| formula | symmetry | method | average distance from Pt to its 9 nearest neighbors [Å] |
|---|---|---|---|
| Hf₂CoPt | #11 | DFT-r2SCAN | 2.758 |